DFT results

Br-covered Ir(111) at a coverage of 3.9 Br atoms/nm², starting from the clean surface, 0.76 nm² slab cell
functional: RPBE//r²SCAN+rVV10
remark: r2SCAN+rVV10 missed its lab check on level shifts
WF: 4.42 eV
Δφ vs. the unmodified surface: -0.94 eV

Cl-covered Mo(110) at a coverage of 14.3 Cl atoms/nm², starting from the clean surface, 0.84 nm² slab cell
functional: r²SCAN+rVV10
remark: a rebuilt layer, which a real surface needn't reach; this method missed its lab check on level shifts
WF: 5.94 eV
Δφ vs. the unmodified surface: 1.28 eV